Simulation summary

ZnSi7As2 (space group I-4m2) by r²SCAN+rVV10 => magnetic moment 0.0 μB per atom